Formula	Symmetry	observed	Functional	Modulus of rigidity [GPa]	Young's modulus of elasticity [GPa]
Nb3VO22S4	P1, No. 1	-	r2SCAN+rVV10	32	76
Pd18P23S13	P1, No. 1	-	r2SCAN	30	78
LaPd5Al2	I4/mmm	-	r2SCAN	47	126
CdCaO2	Fd-3m, No. 227	-	r2SCAN+rVV10	62	160
Re2MgN4	Pnnm, No. 58	-	r2SCAN+rVV10	145	356
TlIn11Hf2(BO3)14	R-3	-	r2SCAN	61	159
τ-boride Sn2Ni21B6	-	-	r2SCAN	87	233
MgLa2O4	Cmce, No. 64	-	r2SCAN	78	195
LiPt2Al	I4/mmm	-	r2SCAN+rVV10	85	219
In3SbS2	Pmn21	-	r2SCAN+rVV10	21	54
Ta2Ti2NaN5	C2/m, No. 12	-	PBEsol	170	416
Sr2MgSb2	P42/mcm	-	r2SCAN+rVV10	21	53
GdMg7Hg24SbTe31	R3m	-	r2SCAN+rVV10	13	35
Mg6K3Cs4F19	I4/mmm, No. 139	-	r2SCAN+rVV10	36	91
Rh4FeMn2Sb	P4/mmm, No. 123	-	r2SCAN	54	148
Sc2TeSe2	C2, No. 5	-	r2SCAN+rVV10	34	83
Ba2TlF7	P2_1/c, No. 14	-	r2SCAN	27	70
Y2PdAu3	P4mm	-	LDA	45	122
ordered Sn0.5Ge0.5Te	Pm, No. 6	-	r2SCAN+rVV10	23	57
TlGaS2O8F2	P2_1/c, No. 14	-	r2SCAN+rVV10	25	64
IrRb3O5	Cmcm, No. 63	-	r2SCAN	17	44
Zr15Ni16Sn14Sb2	Fmm2	-	r2SCAN	62	161
Zr3B2N2	P6_3/mmc, No. 194	-	r2SCAN	190	455
Hf35Al12N25	C2/m, No. 12	-	r2SCAN	133	327
Pt5Mn	Cmmm, No. 65	-	r2SCAN	85	228
PaNiLaBaO6	Pc, No. 7	-	r2SCAN+U	46	124
L12 AuCu3	Pm-3m, No. 221	AuCu3 (fcc, Fm-3m): Young's modulus = 114.74 GPa (polycrystal)	r2SCAN	52	140
Co7Ti4Si4	P-4m2, No. 115	-	r2SCAN	109	278
PtMg2Si	P6_3/mmc, No. 194	-	r2SCAN	68	169
BiLa4As3	I4/mmm, No. 139	-	r2SCAN+rVV10	41	101
CaSi4O9	P21	-	r2SCAN	33	80
hexagonal WSi2	P6_222, No. 180	WSi2 (I4/mmm): shear modulus = 204 GPa, Young's modulus = 467.9 GPa	r2SCAN+rVV10	169	410